Computed values

Compound, Symmetry, Functional, Result
rhombohedral CoFe₄La₃O₁₅Sr₂, #160, r²SCAN+U, mean Bader basin volume V_Bader of Sr 15.2 Å3; mean Bader basin volume V_Bader of La 17.5 Å3; mean Bader basin volume V_Bader of Co 6.9 Å3; mean Bader basin volume V_Bader of Fe 6.7 Å3; mean Bader basin volume V_Bader of O 11.5 Å3
orthorhombic LiO₂Y, #62, r²SCAN, mean Bader basin volume V_Bader of Li 3.1 Å3; mean Bader basin volume V_Bader of Y 12.6 Å3; mean Bader basin volume V_Bader of O 16.9 Å3
Ni7Pt5, P1, r²SCAN, mean Bader basin volume V_Bader of Ni 10.5 Å3
monoclinic NiO₇P₂, #4, r²SCAN+U, mean Bader basin volume V_Bader of Ni 6.6 Å3; mean Bader basin volume V_Bader of P 2.8 Å3; mean Bader basin volume V_Bader of O 14.3 Å3
monoclinic C₁₇H₁₆ClNO, #4, r²SCAN+rVV10, mean Bader basin volume V_Bader of C 10.4 Å3; mean Bader basin volume V_Bader of H 6.4 Å3; mean Bader basin volume V_Bader of O 17.5 Å3; mean Bader basin volume V_Bader of N 13.1 Å3; mean Bader basin volume V_Bader of Cl 30.8 Å3
LiDyP4O12, C2/c, r²SCAN, mean Bader basin volume V_Bader of Li 3.1 Å3; mean Bader basin volume V_Bader of Dy 13.2 Å3; mean Bader basin volume V_Bader of P 2.8 Å3; mean Bader basin volume V_Bader of O 15.9 Å3
Mn10Ge3Si3, P-62m, r²SCAN, mean Bader basin volume V_Bader of Mn 11.8 Å3; mean Bader basin volume V_Bader of Ge 16.0 Å3; mean Bader basin volume V_Bader of Si 15.5 Å3
Sr7TeI12, R-3, r²SCAN+rVV10, mean Bader basin volume V_Bader of Sr 20.4 Å3; mean Bader basin volume V_Bader of Te 53.4 Å3; mean Bader basin volume V_Bader of I 58.4 Å3
RaZn2Si2O7, Cmcm, r²SCAN, mean Bader basin volume V_Bader of Ra 30.1 Å3; mean Bader basin volume V_Bader of Zn 10.5 Å3; mean Bader basin volume V_Bader of Si 2.9 Å3; mean Bader basin volume V_Bader of O 16.4 Å3
rhombohedral CeKNO, #160, r²SCAN, mean Bader basin volume V_Bader of K 20.2 Å3; mean Bader basin volume V_Bader of Ce 16.8 Å3; mean Bader basin volume V_Bader of O 16.9 Å3; mean Bader basin volume V_Bader of N 17.4 Å3
orthorhombic Ce₂GaN₅Nb, #36, r²SCAN, mean Bader basin volume V_Bader of Ce 15.8 Å3; mean Bader basin volume V_Bader of Ga 8.9 Å3; mean Bader basin volume V_Bader of Nb 10.3 Å3; mean Bader basin volume V_Bader of N 12.5 Å3
tetragonal AgAl₇Ca₂, #99, r²SCAN, mean Bader basin volume V_Bader of Ca 14.8 Å3; mean Bader basin volume V_Bader of Ag 32.1 Å3; mean Bader basin volume V_Bader of Al 20.6 Å3
monoclinic AmBNaO₃, #12, r²SCAN, mean Bader basin volume V_Bader of Na 7.5 Å3; mean Bader basin volume V_Bader of Am 20.6 Å3; mean Bader basin volume V_Bader of B 1.7 Å3; mean Bader basin volume V_Bader of O 14.6 Å3
orthorhombic hafnia, #61, r²SCAN, mean Bader basin volume V_Bader of Hf 9.8 Å3; mean Bader basin volume V_Bader of O 12.4 Å3
monoclinic C₂GeSe₃Y₆, #12, r²SCAN, mean Bader basin volume V_Bader of Y 15.2 Å3; mean Bader basin volume V_Bader of Ge 31.6 Å3; mean Bader basin volume V_Bader of C 22.7 Å3; mean Bader basin volume V_Bader of Se 31.4 Å3
Hf6CoGa2, P-62m, r²SCAN, mean Bader basin volume V_Bader of Hf 17.6 Å3; mean Bader basin volume V_Bader of Co 20.0 Å3; mean Bader basin volume V_Bader of Ga 23.1 Å3